Calculations on an O atom (of a hydroxyl; neighbours Ga at 1.95 Å (which has 4 O), Ga at 2.17 Å (5 O), Zn at 2.20 Å (5 O); H at 0.976 Å; 0.98 Å from the defect) at interstitial H (charge +1; as a hydroxyl; nearest metals Ga at 2.4 Å, Ga at 2.6 Å, Zn at 2.6 Å, Zn at 2.9 Å and Ga at 3.0 Å) in amorphous InGaZnO4 of low density (5.53 g/cm³) with r²SCAN with a full core hole (remark: such values missed their lab check; a learned potential made the glass) yield an oxygen K-edge absorption threshold shift ΔE relative to the same atom in the absence of the defect of 1.53 eV and an O K-edge XAS spectral centroid relative to that of the same atom in the absence of the defect of 0.58 eV.